{"compound": "amorphous In-Ga-Zn oxide (In:Ga:Zn = 3:1:2)", "system": "Ga atom (with a share of the trapped electrons; neighbours O at 1.87, 1.88 and 1.91 Å; nearest metal In at 2.73 Å; 2.6 Å from the defect) at interstitial H (charge -1; as a hydroxyl; nearest metals Ga at 2.6 Å, In at 2.7 Å, In at 2.7 Å, Zn at 2.8 Å and Zn at 2.8 Å)", "method": "r²SCAN", "remark": "a learned potential made the glass; metals trap two of the electrons, and in HSE06 such forms are almost never as stable as charge +1; includes a lasting rearrangement of the glass", "change in atomic-sphere s occupancy Δn_s (same atom, with the defect minus without)": 0.10}
{"compound": "amorphous In-Zn oxide (In:Zn = 1:2)", "system": "Zn atom (with a share of the trapped electrons; neighbours O at 1.96, 1.99 and 2.08 Å; nearest metal Zn at 2.44 Å; 1.65 Å from the defect) at an O vacancy (charge 0; the missing O was bonded to 3 Zn; nearest metals Zn at 1.5 Å, Zn at 1.7 Å, Zn at 1.7 Å, Zn at 2.9 Å and Zn at 3.2 Å)", "method": "r²SCAN", "remark": "a learned potential made the glass", "change in atomic-sphere s occupancy Δn_s (same atom, with the defect minus without)": 0.04}
{"compound": "amorphous In-Ga oxide (In:Ga = 1:5)", "system": "Ga atom (with a share of the trapped electrons; neighbours O at 1.87, 1.88 and 1.93 Å; nearest metal Ga at 2.41 Å; 3.5 Å from the defect) at interstitial H (charge -1; as a hydroxyl; nearest metals Ga at 2.3 Å, Ga at 2.5 Å, Ga at 2.6 Å, Ga at 2.7 Å and Ga at 2.9 Å)", "method": "r²SCAN", "remark": "a learned potential made the glass; metals trap two of the electrons, and in HSE06 such forms are almost never as stable as charge +1; includes a lasting rearrangement of the glass", "change in atomic-sphere s occupancy Δn_s (same atom, with the defect minus without)": 0.10}
{"compound": "amorphous InGaZnO4", "system": "Ga atom (with a share of the trapped electrons; neighbours O at 1.84, 1.91 and 1.91 Å; nearest metal In at 2.64 Å; 1.71 Å from the defect) at an O vacancy with one H 2.2 Å away (charge -1; as H on metal; the missing O was bonded to 1 In, 1 Ga and 1 Zn; the metals nearest to the vacant site are In at 1.6 Å, Ga at 1.7 Å, Zn at 2.5 Å, Zn at 2.7 Å and Ga at 3.7 Å)", "method": "r²SCAN", "remark": "a learned potential made the glass; metals trap two of the electrons, and in HSE06 such forms are almost never as stable as charge +1", "change in atomic-sphere s occupancy Δn_s (same atom, with the defect minus without)": 0.07}
{"compound": "amorphous In-Ga-Zn oxide (In:Ga:Zn = 2:3:1)", "system": "In atom (with a share of the trapped electrons; neighbours O at 2.13, 2.20, 2.37 and 2.42 Å; nearest metal Zn at 2.82 Å; 5.24 Å from the defect) at interstitial H (charge -1; as a hydroxyl; nearest metals Ga at 2.5 Å, In at 2.7 Å, In at 2.8 Å, In at 3.0 Å and Ga at 3.0 Å)", "method": "r²SCAN", "remark": "a learned potential made the glass; it may ionize in a larger cell; metals trap two of the electrons, and in HSE06 such forms are almost never as stable as charge +1", "change in atomic-sphere s occupancy Δn_s (same atom, with the defect minus without)": 0.23}
{"compound": "amorphous In-Ga-Zn-O (In:Ga:Zn = 1:3:6)", "system": "In atom (with a share of the trapped electrons; neighbours O at 2.21, 2.24, 2.36 and 2.37 Å; nearest metal In at 3.07 Å; 2.1 Å from the defect) at an O vacancy holding one H (charge -1; as H on metal; the missing O was bonded to 3 In and 1 Zn; nearest metals In at 2.1 Å, Zn at 2.3 Å, In at 2.4 Å, In at 2.4 Å and In at 3.1 Å)", "method": "r²SCAN", "remark": "a learned potential made the glass; it may ionize in a larger cell; metals trap two of the electrons, and in HSE06 such forms are almost never as stable as charge +1", "change in atomic-sphere s occupancy Δn_s (same atom, with the defect minus without)": 0.26}
{"compound": "amorphous In-Ga-Zn-O (In:Ga:Zn = 10:1:1)", "system": "In atom (with a share of the trapped electrons; neighbours O at 2.15, 2.16, 2.17 and 2.39 Å; nearest metal In at 2.96 Å; 2.18 Å from the defect) at an O vacancy holding one H (charge -1; as H on metal; the missing O was bonded to 3 In; nearest metals In at 1.8 Å, In at 2.2 Å, In at 2.2 Å, In at 2.9 Å and In at 3.6 Å)", "method": "r²SCAN", "remark": "a learned potential made the glass; it may ionize in a larger cell; metals trap two of the electrons, and in HSE06 such forms are almost never as stable as charge +1", "change in atomic-sphere s occupancy Δn_s (same atom, with the defect minus without)": 0.12}
{"compound": "a-In-Zn-O (cation ratio In:Zn = 5:1)", "system": "In atom (with a share of the trapped electrons; neighbours O at 2.19, 2.24, 2.40 and 2.50 Å; nearest metal Zn at 2.62 Å; 1.8 Å from the defect) at an O vacancy with one H 2.8 Å away (charge -1; as H on metal; the missing O was bonded to 2 In and 1 Zn; the metals nearest to the vacant site are In at 1.8 Å, Zn at 1.9 Å, In at 2.5 Å, Zn at 2.7 Å and In at 3.6 Å)", "method": "r²SCAN", "remark": "a learned potential made the glass; it may ionize in a larger cell; metals trap two of the electrons, and in HSE06 such forms are almost never as stable as charge +1", "change in atomic-sphere s occupancy Δn_s (same atom, with the defect minus without)": 0.20}
{"compound": "amorphous In-Ga-Zn oxide (In:Ga:Zn = 1:4:1)", "system": "Ga atom (with a share of the trapped electrons; neighbours O at 1.83, 1.90 and 1.91 Å; nearest metal In at 2.64 Å; 1.48 Å from the defect) at an O vacancy (charge 0; the missing O was bonded to 1 In, 1 Ga and 1 Zn; nearest metals Ga at 1.5 Å, In at 1.8 Å, Zn at 2.5 Å, Ga at 3.3 Å and Ga at 3.5 Å)", "method": "r²SCAN", "remark": "a learned potential made the glass", "change in atomic-sphere s occupancy Δn_s (same atom, with the defect minus without)": 0.08}
{"compound": "a-In-Ga-O (cation ratio In:Ga = 1:2)", "system": "Ga atom (with a share of the trapped electrons; neighbours O at 1.90, 1.90 and 1.91 Å; nearest metal Ga at 2.39 Å; 2.25 Å from the defect) at an O vacancy holding one H (charge -1; as H on metal; the missing O was bonded to 3 Ga; nearest metals Ga at 1.9 Å, Ga at 2.2 Å, Ga at 2.5 Å, Ga at 2.5 Å and Ga at 2.9 Å)", "method": "r²SCAN", "remark": "a learned potential made the glass; metals trap two of the electrons, and in HSE06 such forms are almost never as stable as charge +1; includes a lasting rearrangement of the glass", "change in atomic-sphere s occupancy Δn_s (same atom, with the defect minus without)": 0.13}
{"compound": "a-Ga-Zn-O (cation ratio Ga:Zn = 1:5)", "system": "Zn atom (with a share of the trapped electrons; neighbours O at 1.99, 2.15 and 2.16 Å; nearest metal Zn at 2.76 Å; 1.79 Å from the defect) at an O vacancy (charge 0; the missing O was bonded to 4 Zn; nearest metals Zn at 1.5 Å, Zn at 1.8 Å, Zn at 1.9 Å, Zn at 2.5 Å and Zn at 3.3 Å)", "method": "r²SCAN", "remark": "a learned potential made the glass", "change in atomic-sphere s occupancy Δn_s (same atom, with the defect minus without)": 0.09}
{"compound": "a-Ga-Zn-O (cation ratio Ga:Zn = 5:1)", "system": "Ga atom (with a share of the trapped electrons; neighbours O at 1.91, 2.09, 2.18 and 2.27 Å; nearest metal Zn at 2.58 Å; 1.52 Å from the defect) at an O vacancy with one H 2.4 Å away (charge -1; as H on metal; the missing O was bonded to 2 Ga and 1 Zn; the metals nearest to the vacant site are Ga at 1.5 Å, Zn at 1.7 Å, Ga at 2.1 Å, Ga at 2.6 Å and Ga at 2.9 Å)", "method": "r²SCAN", "remark": "a learned potential made the glass; metals trap two of the electrons", "change in atomic-sphere s occupancy Δn_s (same atom, with the defect minus without)": 0.17}
{"compound": "amorphous In-Ga-Zn oxide (In:Ga:Zn = 4:1:1)", "system": "In atom (with a share of the trapped electrons; neighbours O at 2.13, 2.17, 2.22, 2.32 and 2.41 Å; nearest metal In at 2.89 Å; 2.69 Å from the defect) at interstitial H (charge -1; as a hydroxyl; nearest metals In at 2.6 Å, In at 2.7 Å, In at 2.7 Å, In at 2.7 Å and In at 2.7 Å)", "method": "r²SCAN", "remark": "a learned potential made the glass; the structure isn't a minimum in HSE06; it may ionize in a larger cell; metals trap two of the electrons, and in HSE06 such forms are almost never as stable as charge +1", "change in atomic-sphere s occupancy Δn_s (same atom, with the defect minus without)": 0.05}
{"compound": "amorphous Ga-Zn oxide (Ga:Zn = 1:1)", "system": "Ga atom (with a share of the trapped electrons; neighbours O at 1.87, 1.90 and 1.93 Å; nearest metal Zn at 2.43 Å; 4.28 Å from the defect) at an O vacancy holding one H (charge -1; as H on metal; the missing O was bonded to 1 Ga and 3 Zn; nearest metals Zn at 1.7 Å, Zn at 1.9 Å, Ga at 2.2 Å, Zn at 2.6 Å and Ga at 3.2 Å)", "method": "r²SCAN", "remark": "a learned potential made the glass; metals trap two of the electrons", "change in atomic-sphere s occupancy Δn_s (same atom, with the defect minus without)": 0.12}
{"compound": "a-Ga-Zn-O (cation ratio Ga:Zn = 1:2)", "system": "Ga atom (with a share of the trapped electrons; neighbours O at 1.88, 1.88 and 1.96 Å; nearest metal Zn at 2.37 Å; 1.71 Å from the defect) at an O vacancy (charge 0; the missing O was bonded to 1 Ga and 3 Zn; nearest metals Zn at 1.4 Å, Ga at 1.7 Å, Zn at 2.5 Å, Zn at 2.7 Å and Zn at 2.8 Å)", "method": "r²SCAN", "remark": "a learned potential made the glass", "change in atomic-sphere s occupancy Δn_s (same atom, with the defect minus without)": 0.10}
{"compound": "a-In-Ga-O (cation ratio In:Ga = 1:1)", "system": "Ga atom (with a share of the trapped electrons; neighbours O at 1.89, 1.90 and 1.94 Å; nearest metal In at 2.66 Å; 1.97 Å from the defect) at an O vacancy holding one H (charge -1; as H on metal; the missing O was bonded to 1 In and 2 Ga; nearest metals Ga at 2.0 Å, Ga at 2.2 Å, In at 2.3 Å, In at 2.8 Å and In at 3.5 Å)", "method": "r²SCAN", "remark": "a learned potential made the glass; metals trap two of the electrons, and in HSE06 such forms are almost never as stable as charge +1; includes a lasting rearrangement of the glass", "change in atomic-sphere s occupancy Δn_s (same atom, with the defect minus without)": 0.10}
{"compound": "a-Ga-Zn-O (cation ratio Ga:Zn = 2:1)", "system": "Zn atom (with a share of the trapped electrons; neighbours O at 1.95, 1.98 and 2.06 Å; nearest metal Ga at 2.31 Å; 2.45 Å from the defect) at interstitial H (charge -1; as a hydroxyl; nearest metals Zn at 2.2 Å, Zn at 2.5 Å, Ga at 2.5 Å, Ga at 2.7 Å and Ga at 2.7 Å)", "method": "r²SCAN", "remark": "a learned potential made the glass; the structure isn't a minimum in HSE06; metals trap two of the electrons; includes a lasting rearrangement of the glass", "change in atomic-sphere s occupancy Δn_s (same atom, with the defect minus without)": 0.11}
{"compound": "amorphous In-Ga-Zn oxide (In:Ga:Zn = 2:1:1)", "system": "In atom (with a share of the trapped electrons; neighbours O at 2.06, 2.16 and 2.19 Å; nearest metal Ga at 2.66 Å; 1.88 Å from the defect) at an O vacancy holding one H (charge -1; as H on metal; the missing O was bonded to 1 In, 1 Ga and 1 Zn; nearest metals Ga at 1.5 Å, In at 1.9 Å, Zn at 2.4 Å, Ga at 3.4 Å and Ga at 3.6 Å)", "method": "r²SCAN", "remark": "a learned potential made the glass; it may ionize in a larger cell; metals trap two of the electrons, and in HSE06 such forms are almost never as stable as charge +1", "change in atomic-sphere s occupancy Δn_s (same atom, with the defect minus without)": 0.13}
{"compound": "amorphous In-Ga-Zn-O (In:Ga:Zn = 1:1:4)", "system": "Zn atom (with a share of the trapped electrons; neighbours O at 1.97, 2.09 and 2.11 Å; nearest metal Zn at 2.42 Å; 1.53 Å from the defect) at an O vacancy with one H 4.2 Å away (charge -1; as H on metal; the missing O was bonded to 4 Zn; the metals nearest to the vacant site are Zn at 1.5 Å, Zn at 1.7 Å, In at 2.1 Å, Zn at 2.7 Å and Zn at 3.3 Å)", "method": "r²SCAN", "remark": "a learned potential made the glass; it may ionize in a larger cell; metals trap two of the electrons, and in HSE06 such forms are almost never as stable as charge +1", "change in atomic-sphere s occupancy Δn_s (same atom, with the defect minus without)": 0.08}
{"compound": "amorphous In-Zn oxide (In:Zn = 1:5)", "system": "Zn atom (with a share of the trapped electrons; neighbours O at 2.01, 2.08 and 2.15 Å; nearest metal In at 2.61 Å; 5.16 Å from the defect) at interstitial H (charge -1; as a hydroxyl; nearest metals Zn at 2.3 Å, Zn at 2.5 Å, Zn at 2.5 Å, Zn at 2.5 Å and In at 2.8 Å)", "method": "r²SCAN", "remark": "a learned potential made the glass; it may ionize in a larger cell; metals trap two of the electrons, and in HSE06 such forms are almost never as stable as charge +1; includes a lasting rearrangement of the glass", "change in atomic-sphere s occupancy Δn_s (same atom, with the defect minus without)": 0.09}
{"compound": "amorphous In-Ga-Zn-O (In:Ga:Zn = 2:1:2)", "system": "In atom (with a share of the trapped electrons; neighbours O at 2.09, 2.12, 2.19 and 2.22 Å; nearest metal In at 2.87 Å; 4.29 Å from the defect) at interstitial H (charge -1; as a hydroxyl; nearest metals Zn at 2.5 Å, In at 2.8 Å, In at 3.0 Å, In at 3.1 Å and Zn at 3.2 Å)", "method": "r²SCAN", "remark": "a learned potential made the glass; metals trap two of the electrons, and in HSE06 such forms are almost never as stable as charge +1", "change in atomic-sphere s occupancy Δn_s (same atom, with the defect minus without)": 0.07}